Computed values

Task: estimate the HSE06 hybrid DFT result for NaAgCu2O4 (C2/m).
Answer: computed smallest valence-to-conduction band separation at the same k-point 1.92 eV, density 5.41 g cm⁻³ and decomposition energy ΔEd (compound minus competing phases) 60 meV per atom